Simulation summary

MnP4O11 (P2_1/c, No. 14), at 300 K; r²SCAN+U; intragranular κ_lat along the a axis (grain size 100 nm) 1.0 W/m-K; κ_L ∥ c (within one 100 nm grain) 1.2 W/m-K
SrHf2Pt2 (I4/mmm, No. 139); r2SCAN; magnitude of the Hf quadrupole coupling constant 1908 MHz; maximum hafnium nuclear quadrupole resonance (NQR) frequency 409 MHz; platinum electric field gradient (V_zz) -20.0 ×10²¹ V/m²; asymmetry parameter η of the Pt EFG tensor 0.00
AuPuF6 (P-1); r2SCAN; net spin moment 0.00 μB/atom
Mo (100)/single-layer GeSe contact; r²SCAN+rVV10 (remark: the sheet didn't stay whole); interlayer distance 1.485 angstrom
Th3SnN3 (C2/m, No. 12); r2SCAN; energy above the ground-state hull 0.0 meV/atom; cohesive energy (E_coh) 6.69 eV atom⁻¹; total density of states (TDOS) at E_F 0.14 per eV per atom; bare electronic specific heat coefficient γ 2.31 mJ/(mol K²); density 9.25 g/cm³; ΔH_f (incl. SOC) -1.635 eV atom⁻¹
Pd4Se (100)/GaAs (110) stack; r²SCAN+rVV10 (remark: this method failed a lab check: work of separation); separation work 2.10 J/m2
Hf3RhIr2Al3 (P-62m, No. 189); r2SCAN; hafnium electric field gradient (V_zz) 15.1 ×10²¹ V/m²; asymmetry parameter η of the Hf EFG tensor 0.03; magnitude of the Hf quadrupole coupling constant 1234 MHz; maximum hafnium nuclear quadrupole resonance (NQR) frequency 264 MHz
Sc4Pd2AuIn (R-3m); r2SCAN; gold electric field gradient (V_zz) 6.36 ×10²¹ V/m²; asymmetry parameter η of the Au EFG tensor 0.00
FeRh4PdGa2 (P4/mmm, No. 123); r²SCAN+SOC; magnetocrystalline anisotropy energy per unit volume 0.41 MJ/m³; magneto-crystalline anisotropy energy E_MCA 0.28 meV per magnetic atom; μ₀H_a 1.7 T; magnetic hardness parameter κ 1.16; upper limit of the energy product 75 kJ/m³
chalcopyrite CuGaSe2, Mn-on-Cu substitution (Mn_{Cu}), in the growth that favours it most; r²SCAN with HSE06 band edges (remark: further charges may be stable); midgap formation energy 0.36 eV
Sr2BiV3O11 (P-1), Mo on V's site, site 2i at 0.14 0.11 0.84, in the growth that favours it most; r²SCAN with HSE06 band edges (remark: further charges may be stable); E_form at the VBM (q = +1) -2.12 eV
GaAlO3 (Pna2_1, No. 33), vacant Al site (Vac_{Al}), site 4a at 0.19 0.16 0.41, in the growth that favours it most; r²SCAN with HSE06 band edges; E_form at the VBM (q = +2) 3.06 eV
CaTa4O11 (10-12)/cubic GeTe (110) stack; r²SCAN+rVV10; separation work 0.83 J/m2; interfacial dipole -0.55 eV
Ta2VAu2 (I4/mmm, No. 139), recoil-free γ-ray resonance absorption by gold-197; r2SCAN; quadrupole splitting ΔE_Q of Au -1.34 mm/s; gold electric field gradient (V_zz) -12.7 ×10²¹ V/m²; asymmetry parameter η of the Au EFG tensor 0.00
amorphous InGaZnO4, Si on O's site, mean over sites; HSE06 (remark: this method failed its lab check; a learned potential made the glass; only 2 of 6 sites gave a value); (+/0) thermodynamic transition level below the conduction band edge -0.07 eV
Ga3Al2P3S3 (Pmm2, No. 25), vacant Al site (Vac_{Al}); HSE06 (remark: further charges may be stable); (3+/+) thermodynamic transition level above the valence band edge 0.10 eV; (3+/+) thermodynamic transition level below the conduction band edge 2.57 eV; (+/-) thermodynamic transition level above the valence band edge 0.77 eV; (+/-) thermodynamic transition level below the conduction band edge 1.90 eV; (-/2-) thermodynamic transition level above the valence band edge 1.83 eV; (-/2-) thermodynamic transition level below the conduction band edge 0.84 eV